DFT-r2SCAN run on β-Ga2O3 (C2/m), -2.4% uniaxial strain along [100], other dimensions held finished: mean distance to the nearest neighbour = 1.855 Å, shortest distance from Ga to its first shell of neighbours = 1.833 Å, longest distance from Ga to its first shell of neighbours = 2.066 Å